Calculated properties

According to DFT-PBEsol, a neutral Sb vacancy (next to 10 Ti) in Pd1 Sb5 Ti10 (C2, No. 5) (32-atom cell, from the pure elements) has an energy of formation of 4.25 eV. At the optB88-vdW level, a neutral Ag-on-Au antisite (next to 1 Ag and 7 In) in Ag2 Au3 In4 (P3m1, No. 156) (36-atom cell, from the pure elements) (remark: doubtful: it includes the strain energy of another functional's geometry) shows an energy of formation of 0.71 eV. According to hybrid DFT (HSE06), the (10-10) surface of Cr1 Ge1 Zr1 (P-62m, No. 189) (11.7 Å film) has a computed bandgap of 0.00 eV. At the DFT (LDA) level, the (010) surface of C1 Mo1 S1 (Cmc2<sub>1</sub>, No. 36) (5.0 Å film) (remark: doubtful: it includes the strain energy of another functional's geometry) shows a surface energy of 0.13 J/m2.